Ba3Ca5Mg2NiPt (Imm2) | r2SCAN (remark: the magnetic order is undecided) | net magnetic moment μ: 0.04 μB/atom
B2 CoSc | r2SCAN | rigidity modulus: 67 GPa | E: 165 GPa
Bi3Al2GaInAs (Pmm2) | r2SCAN | K0: 47 GPa
TaAlSr2O6 (P63mc) | HSE06 | V/N: 12.7 Å3/atom
delafossite AlAuO2 (R-3m), temperature: 300 | Boltzmann equation in r2SCAN | average lattice thermal conductivity at 300 K from the Boltzmann transport equation with r2SCAN: 38.81 W m-1 K-1 | smallest principal value of the lattice thermal conductivity tensor at 300 K from the Boltzmann transport equation with r²SCAN: 35.21 W m-1 K-1 | κL anisotropy (max/min) at 300 K from the r²SCAN phonon BTE: 1.15 | mean relative phonon linewidth at 300 K (BTE, r2SCAN): 0.79 % | fractional contribution of intermode tunnelling to κph at T = 300 K from the phonon Boltzmann equation in r2SCAN: 0.39 %
La2SbTe (R-3m), spin-orbit: if heavy | Ziman's formula (on r2SCAN's electron-phonon coupling, with PBEsol's spin-orbit correction) | relative increase in electron-phonon resistivity with temperature at 300 K in r²SCAN (spin-orbit correction included, if any): 0.347 % per K
Pb4AsP3(10-17) surface (R-3) | r2SCAN+rVV10 (remark: may be polar) | specific surface energy: 0.52 J/m^2
Zn2TeS (Pna21) | r2SCANh (remark: without LO-TO splitting) | highest phonon wavenumber at q = 0 (without LO–TO splitting): 308 1/cm
AlHg2LiPo4 (I-4) | r2SCAN | heat of formation: -0.33 eV atom⁻¹
Bi12GeO20(1 3 0) surface (I-4) | r2SCAN | ionization energy: 4.94 eV
CsScHf7O16 (P1) | r2SCAN0 | net magnetic moment μ: 0.00 μB/atom
Pd4La3 (R-3) | r2SCAN | K0: 77 GPa